baddeleyite (ZrO2), Zr-site W, charge +1, spin 1/2, about C1 symmetry, nucleus: Zr with 7 O at 2.05 to 2.27 Å, 3.44 Å from the atom with the most spin
functional: r²SCAN on HSE06 geometries
remark: hardly checked against measurements for such a metal; the isotropic part is numerically unsure by about 3 MHz; the isotropic part lacks core polarization; in a test radical the isotropic part was over 25% off the all-electron value
isotropic ⁹¹Zr hyperfine coupling a: -15.2 MHz